| Formula | Space group | Theory | Result |
|---|---|---|---|
| lead barysilite (Pb₃Si₂O₇) | - | r²SCAN | in-plane (ab) electron effective mass 1.7 m₀; electron effective mass me* along the c direction 1.5 m₀ |
| MnCdTeO₆ | P-31c, trigonal | r²SCAN+U | in-plane (ab) electron effective mass 2.3 m₀; electron effective mass me* along the c direction 2.9 m₀ |
| Fr₂OHCl | P2₁/m, monoclinic | r²SCAN+rVV10 | effective electron mass along a* 0.32 m₀; electron m* (∥ b) 0.33 m₀; electron effective mass me* along the c direction 0.34 m₀ |
| C6H8CdN6O6 | P21/c | r²SCAN+rVV10 | electron m* (∥ b) 6.7 m₀; electron effective mass at 14° from [101] 11 m₀; electron effective mass me* at 21° from c 29 m₀ |
| Fe₄Mn₅O₁₂ | P-1, triclinic | r²SCAN+U | electron effective mass at 19° from the normal to the bc plane 2.4 m₀; electron effective mass at 13° from [1−10] 17 m₀; electron effective mass me* at 6° from c 36 m₀ |
| TmHoRb₂S₄ | P2/m, monoclinic | r²SCAN+rVV10 | electron effective mass along a direction 2° from the reciprocal axis c* 0.66 m₀; electron mass transverse to that direction 0.48 m₀ |
| CsBaP3 | C2/m | r²SCAN+rVV10 | electron m* (∥ b) 0.45 m₀; electron effective mass at 15° from the a axis 2.6 m₀; electron effective mass along a direction 15° from the reciprocal axis c* 5.8 m₀ |
| CsKLi2Se2 | P4mm | r²SCAN+rVV10 | in-plane (ab) electron effective mass 0.35 m₀; electron effective mass me* along the c direction 0.29 m₀ |